Computed values

CuAl0.5Ga0.5S2 [I-42d], random alloy by HSE06 -> computed band gap including spin-orbit coupling 2.55 eV, computed band gap bowing parameter 0.39 eV
Mg0.896Zn0.104Se [P63mc, hexagonal], randomly substituted solid solution by r²SCAN+rVV10 -> mean atomic volume 25.7 A^3/atom
Ba2PdO3 [Immm], (110) surface, ending in O over Ba2PdO2, from the bulk band edges by HSE06 -> EA 3.71 eV
Lu0.625Y0.375VO3 [Pnma, orthorhombic], randomly substituted solid solution by HSE06 -> computed VBM–CBM gap 2.45 eV
LaFe2AsN [Cmcm], neutral Fe vacancy, Fe-rich by r2SCAN -> formation energy before geometry optimization 0.66 eV, change in net magnetic moment 2.9 Bohr magnetons
LaRhSn2 [Cmcm, orthorhombic], ruthenium dissolved at low concentration by r2SCAN (remark: it replaces Rh) -> ΔH_sol at saturation 0.17 eV, volume change ΔV 0.4 Å³ per solute atom
Ba6PtRu2O12Cl2 [P-3m1], (01-11) surface, ending in O over Ba and BaO2Cl, from the bulk band edges by r2SCAN -> EA 2.36 eV
WOBr4 [I4, tetragonal], antisite bromine on the oxygen sublattice, in equilibrium with the competing phases the host would decompose into by r²SCAN+rVV10 with HSE06 band edges -> formation energy with the Fermi level at midgap 0.93 eV
Pb0.114Ge0.886Te [Fm-3m], random alloy by r²SCAN+rVV10 (remark: The cell didn't keep the structure that is given, since the atoms of one kind of site moved 0.17 Å together, so its values are those of a distorted form) -> mean atomic volume 28.2 A^3/atom
BeCdSi2P4 [I-4, tetragonal], cadmium vacancy defect by r²SCAN with HSE06 band edges -> number of unpaired electrons in the -1 charge state 1, number of unpaired electrons in the -2 charge state 0.00
SrMn2Sb2 [P-3m1], (10-11) surface, ending in Mn over Sb by r²SCAN+rVV10 -> surface energy per unit area 0.58 J/m²
YBi(PO4)2 [I-4m2, tetragonal], substitutional fluorine on the oxygen site, atomic position 8i: 0.17, 0, 0.66 by HSE06 (remark: further charges may be stable) -> E(+1/-1) - E_VBM 4.16 eV, E_CBM - E(+1/-1) 2.08 eV
Cs2NaYCl6 [Fm-3m], (110) surface, ending in half a plane of Cl over Cs2NaYCl2, from the bulk band edges by HSE06 -> EA 1.79 eV
Ta6Zn7 (10-11) [R-3m, rhombohedral], a half-occupied layer of Zn termination above 2 Zn by r2SCAN -> Δz of surface Zn (positive away from the slab center) -0.20 Å
Nd3Si2S8Br [C2/c], (20-1) surface, ending in S over S, S and S, from the bulk band edges by r2SCAN (remark: 4f levels left out) -> ionisation energy 6.79 eV
C14H18O12S2Zn [P-1], (10-1) surface, ending in O (out of CH2O2S) over H2O (out of H4O), 2 H (out of H4O), CH2OS (out of CH2O2S) and C, from the bulk band edges by r²SCAN+rVV10 -> ionisation energy 6.72 eV
B-Ta2O5 [C2/c], interstitial Co by r²SCAN with HSE06 band edges (remark: further charges may be stable) -> free-to-bound emission linewidth at 300 K (hole capture in charge state +1) 0.59 eV
BaZn2V2O8 [P-3], (10-10) surface, ending in half a plane of Ba over O by r2SCAN -> Δz of surface Ba (positive away from the slab center) -0.35 Å
α-CsCl [Pm-3m], (321) surface, ending in CsCl over CsCl, from the bulk band edges by HSE06 -> ionisation energy 6.64 eV [measured: CsCl (Pm-3m): ionisation energy 7.71 eV (photoelectric threshold)]
SrCu2O2 [I41/amd], Mg on Cu's site, in the growth that favours it most by r²SCAN with HSE06 band edges (remark: further charges may be stable) -> formation energy E_f of the defect with charge +1 for a Fermi level at the top of the valence band 0.89 eV, formation energy E_f of the defect with charge -1 for a Fermi level at the top of the valence band 6.07 eV
LiRhIn2 (111) [Fm-3m, cubic], Li termination above In and, on the other side, In termination above Rh by r2SCAN -> average surface energy 0.93 J/m², mean direction-averaged surface stress (tensile positive) 1.7 N/m
Nb9O21(PO4) [I-4, tetragonal], (120) slab, O termination above O, O, O and O, from the bulk band edges by HSE06 -> EA 5.66 eV
MgCdZn2Se4 [I-42m, tetragonal], zinc vacancy defect by r²SCAN+rVV10 with HSE06 band edges (remark: further charges may be stable) -> E(+2/0) - E_VBM 0.36 eV, E_CBM - E(+2/0) 2.08 eV, E(-1/-2) - E_VBM 1.24 eV, E_CBM - E(-1/-2) 1.20 eV
rhombohedral BaTiO3 (11-20) [R3m, rhombohedral], a half-occupied layer of O termination above BaTiO, from the bulk band edges by HSE06 -> ionisation energy 6.93 eV
Mg4CdTe5 (10-10) [P3m1, trigonal], Mg5Te5 termination above Mg3Cd2Te5, from the bulk band edges by r²SCAN+rVV10 -> EA 3.68 eV
Y2BiWO8 (001) [Cmmm, orthorhombic], a half-occupied layer of BiO2 termination above Y by r2SCAN -> Δz of surface Bi (positive away from the slab center) 0.25 Å
corundum (Al2O3), titanium–zirconium complex (Ti_Al–Zr_Al) by r2SCAN -> ΔE relative to the closest pair (lowest found, q = +2, d = 3.85 Å) 0.06 eV
Sr4PdO6 [R-3c], (10-11) surface, ending in Sr over O, from the bulk band edges by r2SCAN -> ionisation energy 4.25 eV
CaGe2O5 [P-1, triclinic], substitutional nitrogen on the oxygen site, 2i site, fractional coordinates 0.38, 0.23, 0.07, growth regime where this defect forms most readily by r²SCAN with HSE06 band edges -> formation energy with the Fermi level at midgap 2.83 eV
V2Ru3Zn [P4/mmm], (001) surface, ending in Ru over V and, on the other side, ending in Zn over Ru by r2SCAN -> average surface energy 2.07 J/m², mean direction-averaged surface stress (tensile positive) 1.9 N/m
Sc2Mo3Ge4 (010) [Pnma, orthorhombic], Ge termination above Sc by r2SCAN -> surface energy per unit area 1.66 J/m²
Hf2MnZn (001) [P4/mmm, tetragonal], Hf termination above Mn by r2SCAN -> work function Φ 3.61 eV